Calculated properties

Cu_In + H near the interface of amorphous HfO₂ on amorphous In₂O₃, 3.2 Å into the amorphous In2O3 from interface 1 by r2SCAN (remark: one site in one model; one charge is only metastable; the glass itself may hold the carrier; includes a wider rearrangement of the stack; involves a charge at which the stack's own anions bond to each other; its depth differs with its charge; not checked against measurements) => transition level above valence band of amorphous In2O3 (+3/+2) 1.22 eV